DFT results

compound & space group & system & method & remark & surface energy [J m⁻²] & experiment \\
\hline
Au & - & (111) surface plane, slab thickness = 21.2 Å & WC & doubtful: it includes the strain energy of another functional's geometry & 0.96 & Au (Fm-3m): mean surface energy = 1.35 J/m² (solid-vapor interface) \\
In2BAs3 & Imm2 & (100) surface plane, slab thickness = 3.9 Å & RPBE & doubtful: it includes the strain energy of another functional's geometry & 0.16 & - \\
CsBrF & I4/mmm & (110) surface plane, slab thickness = 12.1 Å & SevenNet-0 (machine-learned potential) & - & 0.08 & - \\
SnGe2SeTe2 & P3m1 & (11-20) surface plane, slab thickness = 6.3 Å & DFT (PBEsol) & doubtful: it includes the strain energy of another functional's geometry & 0.47 & - \\
titanium palladium silicide (TiPdSi2) & Pmn21 & (100) surface plane, slab thickness = 5.9 Å & PET-MAD-S 1.6 (machine-learned potential) & - & 1.40 & - \\
theta-Al2O3 & - & (100) surface plane, slab thickness = 22.9 Å & WC & doubtful: it includes the strain energy of another functional's geometry & 0.99 & Al2O3 (phase not stated): mean surface energy = 0.905 J/m² (face) \\
gold oxide (Au2O3) & Fdd2 & (010) surface plane, slab thickness = 12.8 Å & r2SCAN+D4 & doubtful: it includes the strain energy of another functional's geometry & 1.57 & - \\
intermetallic NiAu & C2/m & (001) surface plane, slab thickness = 17.1 Å & DFT (PBEsol) & - & 1.58 & - \\
nickel silicide (NiSi) & Pmmn & (100) surface plane, slab thickness = 7.4 Å & DFT (PBE) & doubtful: it includes the strain energy of another functional's geometry & 1.50 & - \\
manganese germanide (Mn3Ge) & Pm-3m & (111) surface plane, slab thickness = 8.3 Å & WC & doubtful: it includes the strain energy of another functional's geometry & 2.22 & - \\
WGeSi & Cmmm & (010) surface plane, slab thickness = 12.0 Å & DFT (PBEsol) & - & 2.09 & - \\
copper thallium selenide (CuTlSe2) & I-42d & (110) surface plane, slab thickness = 8.3 Å & MACE-MPA-0 (machine-learned potential) & - & 0.29 & - \\
InGaNAs & P3m1 & (11-20) surface plane, slab thickness = 3.7 Å & DFT (PBEsol) & - & 0.50 & - \\
cadmium zinc telluride (CdZn2Te3) & I-4m2 & (100) surface plane, slab thickness = 11.0 Å & r2SCAN meta-GGA & - & 0.29 & - \\
NbRu2Al & Fm-3m & (110) surface, 8.6 Å film & vdW-DF-cx & doubtful: it includes the strain energy of another functional's geometry & 3.03 & - \\
HfMoN2 & P-6m2 & (11-20) surface, 7.2 Å film & DFT (PBE) & doubtful: it includes the strain energy of another functional's geometry & 1.12 & - \\
ordered InP0.5Sb0.5 & R3m & (11-20) surface plane, slab thickness = 4.4 Å & DFT (PBE) & doubtful: it includes the strain energy of another functional's geometry & 0.31 & - \\
rhodium silicide (Rh3Si2) & P-3m1 & (0001) surface plane, slab thickness = 5.0 Å & DFT (PBEsol) & - & 1.86 & - \\
intermetallic MnCu2 & P-3m1 & (0001) surface plane, slab thickness = 12.5 Å & DFT-LDA & doubtful & 2.09 & - \\
Ga3N2As & I-4m2 & (100) surface plane, slab thickness = 7.0 Å & PBE+D3(BJ) & doubtful: it includes the strain energy of another functional's geometry & 0.99 & - \\
D022-TiGa3 & - & (100) surface plane, slab thickness = 5.6 Å & DFT (PBE) & doubtful: it includes the strain energy of another functional's geometry & 1.44 & - \\
Ga2GeSiO7 & Cm & (010) surface plane, slab thickness = 8.2 Å & DFT (PBEsol) & - & 1.05 & - \\
L12 MnPt3 & Pm-3m & (111) surface plane, slab thickness = 4.5 Å & LDA (VWN) & doubtful: it includes the strain energy of another functional's geometry & 2.22 & - \\
intermetallic KEuAu2Al2 & Cm & (010) surface plane, slab thickness = 4.9 Å & MACE-MPA-0 (machine-learned potential) & - & 0.39 & - \\